Calculated properties

## an α-In2Se3-type monolayer of Ga2SeTe2 (Te-Ga-Se-Ga-Te from the bottom), in a form with both metals fourfold, on its own relaxed lattice
DFT-r2SCAN results
remark: not checked against measurements; the gap closes away from the polar form, so it's sensitive to the k-mesh; the polar form is unstable
energy relative to the polar phase: -159.92 meV per 5-atom cell

## α-quartz GeO₂ in P3₁21, #152, phosphorus substitutional on germanium adjacent to a hafnium substitutional on germanium, charge +1
DFT-r2SCAN results
net Bader charge of one oxygen atom located 2.9 Å from the center of the defect, for the higher-valued of 2 kinds of site there: -1.24 e
net Bader charge of one oxygen atom located 3.2 Å from the centre of the defect: -1.25 e
net Bader charge of one germanium atom located 3.4 Å from the centre of the defect: 2.53 e
q_Bader(Ge) averaged over 2 atoms 3.8 Å from the defect center: 2.52 e
net Bader charge of one germanium atom located 4.1 Å from the centre of the defect: 2.52 e
net Bader charge of one germanium atom located 4.6 Å from the centre of the defect: 2.54 e

## elementary step Al(CH₃)₂Cl₂* + RuCl₃* → Ru(CH₃)Cl₃* + Al(CH₃)Cl₂* on Al/Ru-terminated RuAl(110)
harmonic transition-state theory on RPBE//rev-vdW-DF2 results
remark: close to its periodic image, so may depend on the cell's size; only an estimate, as no saddle converged
log10 kb (s⁻¹ per site, unit coverages) at 300 °C: 1.0

## orthorhombic Sb₂Se₃, interstitial titanium, with the pure elements as reservoirs
rev-vdW-DF2 with HSE06 band edges results
remark: a lower state may be missing; not checked against measurements
defect formation energy E^f for a mid-gap Fermi level: -1.41 eV
ground-state defect charge for EF − EV = Eg/2: 4 e

## theta-Al₂O₃, diffusion of aluminum-site hafnium via aluminum vacancies, path: the lowest for long-range travel along one line, charge -2
DFT-r2SCAN results
remark: a rival form or path lies close; not checked against measurements
lowest principal value of the elastic dipole difference, saddle point minus orientation-averaged ground state (positive = expansive): -5.0 eV
intermediate principal value of the saddle-point elastic dipole tensor relative to the orientation-averaged ground state (positive = expansive): 1.0 eV
ΔP_max, largest principal elastic dipole of the transition state after subtracting the orientation-averaged ground-state dipole (positive for dilatation of the crystal): 4.5 eV

## amorphous Ga2O3, one Kr atom, at one cell's bottleneck, in a ring of 6 Ga and 6 O atoms, centred 1.16 Å from the nearest atom of the undisturbed glass, closest contact Kr to O 2.64 Å
rev-vdW-DF2 on r²SCAN+rVV10 geometries results
remark: not checked against measurements; a learned potential made the glass; bonds of the glass change; a lower path may be missing
Ea for permeation (highest transition state on the easiest route through the glass vs. the free gas): 5.40 eV
diffusion activation energy ED (maximum along the most favourable pathway through the glass, measured from the most stable site): 4.73 eV

## non-crystalline In–Ga–Zn oxide with [In]:[Ga]:[Zn] = 3:1:2, O atom (neighbours Ga at 1.84 Å (which has 4 O), Zn at 2.00 Å (4 O), In at 2.25 Å (6 O)), defect-free, quenched sample 5, 1 eV broadening, energy scale calibrated to ZnO's measured peak
LAK with a full core hole on r²SCAN geometries results
remark: such values missed their lab check; a learned potential made the glass
onset energy of the oxygen K-edge NEXAFS spectrum at the 0.25 Mb level: 531.85 eV
O K-edge XAS intensity-weighted average energy (IWAE, 528–548 eV): 538.28 eV
energy of the 1st of 2 peaks in the oxygen K-edge X-ray absorption spectrum: 533.9 eV
O K-edge photoabsorption peak location (no. 2 of 2): 541.4 eV

## reaction between HCl and Ga(OH)₂(NHGaF₂(H₂O))(H₂O) in water yielding Ga(OH)₂(NH₂)(H₂O) and GaF₂Cl(H₂O), undissociated molecules at 1 mol/L in pure water, no explicit solvent
ωB97M-V/SMD//B3LYP-D4 results
remark: checked against only a few measurements
Gibbs free energy of reaction at 25 °C: -61.5 kJ mol⁻¹
electronic energy of reaction: -49.8 kJ mol⁻¹

## Si₀.₅Ge₀.₅(100) surface with OH on the dimer Si and H on the dimer Ge, in a zigzag pattern along each row, band of the Ge-H stretch of GeH bonded to three Si (one mode per cell) at the reacting site before the step O-H* + HfCl4 → O-HfCl3* + HCl, 1.2 nm² cell
DFT-PBEsol results
remark: one random arrangement of the alloy
average length of the bonds undergoing the stretching vibration: 1.551 Å

## O4 Si1 Zr1 in I4₁/amd, #141, oxygen monovacancy adjacent to a phosphorus substitutional on silicon, charge +1
DFT-r2SCAN results
net Bader charge of one oxygen atom located 1.9 Å from the centre of the defect: -1.47 e
q_Bader(O) averaged over 2 atoms 2.1 Å from the defect center: -1.46 e
net Bader charge of one zirconium atom located 2.6 Å from the centre of the defect: 2.72 e
net Bader charge of one zirconium atom located 2.8 Å from the centre of the defect: 2.70 e
q_Bader(O) averaged over 2 atoms 2.9 Å from the defect center: -1.49 e
q_Bader(O) averaged over 2 atoms 3.0 Å from the defect center: -1.48 e

## Ir(111) with no preadsorbed species, band of the symmetric C-H stretch of CH2 bonded to C and Ir (mixed with the antisymmetric C-H stretch of CH3 bonded to C; one mode per cell) at the reacting site before the step ZnEt* → Zn* + Et* (earlier: ZnEt2 dissociates at its bond to Et), 1.0 nm² cell
r²SCAN+rVV10 results
remark: not checked against measurements; noisy force constants
IR band intensity per simulation cell (electric field along the surface normal): 1.0 km/mol

## monoclinic ZrO₂ in P2₁/c, #14, molybdenum substitutional on zirconium
DD-RSH-CAM results
remark: less sure for a partly filled d or f shell
(+/2+) CTL above the VBM: 2.58 eV
(+/2+) CTL below the CBM: 3.74 eV
(0/+) CTL above the VBM: 3.10 eV
(0/+) CTL below the CBM: 3.23 eV

## adsorbed AlI₃ on RhAl(110) (mixed Al/Rh termination, PF₃ precoverage 3.0 nm⁻²), 1.01 nm² cell
r²SCAN+rVV10//rev-vdW-DF2 results
remark: the same calculation in rev-vdW-DF2 missed its lab check on clean surfaces; a bond is so stretched that an adsorbate may be little more than its pieces; an adsorbed state may be short-lived; it may split as it lands
adsorption energy ΔE_ads (exothermic negative): -3.14 eV
ΔΔE_ads vs. clean surface (positive = weaker binding): 0.19 eV

## hydroxylated monoclinic HfO2(-111), with 2.3 terminal OH, 2.3 bridging OH and 2.3 H2O per nm², surface O atom (bonded to 2 H and Hf; donating an H bond to Cl; 0.2 Å above the adsorbate-free surface's top heavy atom; one of 2 alike) beside reacted SiCl4 (split into Cl3Si (on Hf and O) and Cl (with no bond to the surface)), coverage 0.76 per nm²
PBEsol ΔSCF on r²SCAN+rVV10 geometries results
remark: its lab check passed, but had no case like this; other products may be lower
binding energy Eb of the oxygen 1s level with respect to the vacuum level of the surface without adsorbates (calibrated to one measured line): 537.82 eV
binding energy offset of the oxygen 1s photoemission peak from the substrate's own peak: 2.94 eV

## CH₃OH(ads) → CH₃O(ads) + H(ads) on acetylacetonate-covered Ru(0001) (2.5 ligands/nm²), 1.59 nm² cell, acac: acetylacetonate
optB88-vdW//rev-vdW-DF2 results
remark: the same calculation in rev-vdW-DF2 missed its lab check on clean surfaces' barriers; any barrier to entering the layer is left out
energy of the activated complex relative to the reactant in the gas phase: -0.11 eV

## Ca-Hf co-doped wurtzite AlN with 16.7% Ca and 16.7% Hf on the cation sites, (0001) film at 0% biaxial strain, one quasi-random Al32Ca8Hf8N48 cell, lowest unconstrained path found for polarization reversal in 48 formula units
DFT-r2SCAN results
remark: not checked against measurements
switching barrier Eb: 36.7 meV per formula unit